Calculated properties

formula & symmetry & system & functional & remark & work function [eV] \\
\hline
tetragonal Mo$_4$Sc$_3$ & I4/mmm & (1 0 0) surface, t$_{film}$ = 6.3 Å & GGA-PBEsol & - & 3.76 \\
WRh3 & P63/mmc & (10-10) surface, 4.7 Å film & r2SCAN meta-GGA & - & 4.99 \\
tetragonal AlAu$_3$Pd$_4$ & I4/mmm & (1 0 0) surface, t$_{film}$ = 10.2 Å & WC & - & 5.03 \\
monoclinic AlAg$_3$ & C2/m & (1 0 0) surface, t$_{film}$ = 6.0 Å & DFT-LDA & - & 4.68 \\
In$_3$Rh$_2$Ir & - & (010)-oriented slab, thickness ≈ 13 Å, indexed as {110} in the underlying cubic cell & HISS+SOC & - & 4.70 \\
RhAu8 & I4/mmm & (110) surface, 12.1 Å film & GGA-PBEsol & - & 5.26 \\
rhombohedral FeLaSi$_2$ & R$\bar{3}$m & (11$\bar{2}$0) surface, t$_{film}$ = 5.9 Å & v2-sregTM & doubtful & 3.77 \\
tetragonal RuHfSc$_4$ & P4/mmm & (1 1 0) surface, t$_{film}$ = 6.8 Å & r2SCAN meta-GGA & - & 3.48 \\
tetragonal Mn$_5$V$_4$Nb & P4/mmm & (1 0 1) surface, t$_{film}$ = 5.6 Å & r²SCAN+rVV10 & - & 4.03 \\
Ga$_2$PSb & - & (010)-oriented slab, ~7 Å thick ({11-20} of the parent hexagonal lattice), outermost Ga replaced by B & HSE06 hybrid DFT & doubtful: this k-mesh is coarse for a metal & 5.16 \\
tetragonal RhLaBa$_2$ & P4/nmm & (1 0 1) surface, t$_{film}$ = 12.0 Å & HSE12s & - & 2.39 \\
tetragonal MnPdSrGe$_2$ & I$\bar{4}$m2 & (1 0 0) surface, t$_{film}$ = 4.3 Å & HSE06 hybrid DFT & - & 3.38 \\
monoclinic In$_3$Pt$_2$Y$_2$ & C2/m & (0 0 1) surface, t$_{film}$ = 6.8 Å & HISS & - & 4.18 \\
tetragonal Bi$_2$Ni$_2$ZrMg & I$\bar{4}$2d & (1 1 0) surface, t$_{film}$ = 10.9 Å & GGA-PBEsol & - & 4.03 \\
Y2CuTe & - & (010) film, about 11 Å thick (on the ordered crystal's own axes), with S for the outermost Te & vdW-DF & - & 2.90 \\
hexagonal CoIr$_3$ & P$\bar{6}$m2 & (11$\bar{2}$0) surface, t$_{film}$ = 8.1 Å & optB88-vdW & - & 4.59 \\
tetragonal AlNiCo$_2$ & I$\bar{4}$m2 & (1 0 0) surface, t$_{film}$ = 5.4 Å & GGA-PBEsol & - & 4.79 \\
V3Ru & Fm-3m & (110) surface, 8.4 Å film & HISS & - & 4.91 \\
rhombohedral Hf$_2$C & R$\bar{3}$m & (11$\bar{2}$0) surface, t$_{film}$ = 8.1 Å & WC & - & 2.80 \\
monoclinic SnRuCe & C2/m & (0 0 1) surface, t$_{film}$ = 14.4 Å & r²SCAN+SOC & - & 4.12 \\
cubic Bi$_2$SnHg & Fm$\bar{3}$m & (1 1 0) surface, t$_{film}$ = 13.5 Å & GGA-PBEsol & - & 4.07 \\
hexagonal WTaCN & P$\bar{6}$m2 & (11$\bar{2}$0) surface, t$_{film}$ = 7.3 Å & HISS & - & 4.85 \\
cubic RhNbTaTi & F$\bar{4}$3m & (1 1 0) surface, t$_{film}$ = 4.5 Å & GGA-PBEsol & - & 4.39 \\
ScPd7Ga2 & I4/mmm & (100) surface, 6.0 Å film & GGA-PBEsol & - & 4.59 \\